Calculated properties

monoclinic Ni5PtB6 [#8]; r²SCAN; average distance from Pt to its 4 nearest neighbors 2.140 angstrom; average distance from Ni to its 4 nearest neighbors 2.004 angstrom